1. KLa2NbO6 (potassium lanthanum niobium oxide) in C2/m, -1% equibiaxial strain in (001): BLYP computed minimum vertical band gap 3.933 eV
2. BaMgSe2 in Cmcm: r²SCAN computed minimum vertical band gap 2.601 eV
3. In3AlAs2Sb2 in Cmm2, +1% [010] uniaxial strain, lateral dimensions fixed: CAM-B3LYP computed minimum vertical band gap 2.683 eV
4. half-Heusler TiPtGe, under an applied pressure of 5 GPa: HSE12s computed minimum vertical band gap 2.656 eV
5. HP3-silicon disulfide, -0.8% equibiaxial strain in (110): SOGGA11 computed minimum vertical band gap 3.575 eV
6. Hg4ZnS5 (mercury zinc sulfide) in I-4m2, constrained to the Cd4ZnS5 lattice: PBE0 computed minimum vertical band gap 1.447 eV
7. Li6S2Se in I4/mmm: MN12-SX computed minimum vertical band gap 4.214 eV
8. cadmium oxide in F-43m, under an applied pressure of 3 GPa: HSE06 computed minimum vertical band gap 1.006 eV [measured: CdO (Fm-3m) at ambient pressure: smallest direct gap = 2.35 eV (295 K)]